First-principles data

| Crystal | Symmetry | Theory | Remark | Result |
|---|---|---|---|---|
| K2Na3TlBr6 | C2/m, No. 12 | r2SCAN shifted to the HSE06 gap + SOC | - | refractive index n (λ → ∞) 1.78; clamped-ion dielectric permittivity ε(∞) 3.16; optical constant n at 589 nm 1.82; long-wavelength birefringence 0.028; birefringence value (Δn) at λ = 589 nm 0.033; Abbe value 23 |
| Zn5In | C2/m, No. 12 | r2SCAN | metallic, and in good metals electrons carry most of the heat | Pugh's ductility index (B/G) 3.21; compressional wave velocity 3.23 km s⁻¹; vt 1.51 km s⁻¹; mean sound speed 1.71 km s⁻¹; TD 197 K; minimum lattice thermal conductivity 0.52 W m⁻¹ K⁻¹ |